* TaMo4N5 [Amm2], neutral Mo vacancy (site 4 of 4), 50-atom cell: r²SCAN mean outward relaxation of the nearest neighbours around the defect 0.074 angstrom, largest atomic shift in the host crystal 0.091 angstrom